{"compound": "a (001) superlattice of perovskite SrTiO3 and BaZrO3", "system": "2 and 2 cation planes in turn, stress-free", "method": "r2SCAN+rVV10", "remark": "not checked against measurements", "energy relative to 0.5 perovskite SrTiO3 + 0.5 perovskite BaZrO3 [meV per formula unit]": 142.0}